When an O atom (neighbours Ga at 1.81 Å (which has 4 O), In at 2.06 Å (6 O), In at 2.10 Å (5 O)) in a-InGaZnO4 (pristine, quenched model 8) is calculated with LAK ΔSCF on r²SCAN geometries (remark: not checked against measurements; a learned potential made the glass), the O 1s core-level shift (CLS) from the mean O binding energy in the pristine film is -0.27 eV.